CoTeS (space group P3m1), sheet, 4 layers
functional: r2SCAN meta-GGA
remark: doubtful
work function: 4.65 eV

B3 MgSe, Te on the Mg site, 1 in 27
functional: r2SCAN meta-GGA
lattice constant a: 5.974 Å
mean distance from the doped site to its 4 nearest neighbours: 2.950 Å
change in volume per atom: 1.351 %

(100) ScAsTe surface (space group P4/nmm, #129), 5.8 Å film
functional: GGA-PBEsol
work function: 4.58 eV

(10-10) Sc3Rh4Cu surface (space group R-3m, #166), 6.4 Å film
functional: SOGGA
work function: 3.88 eV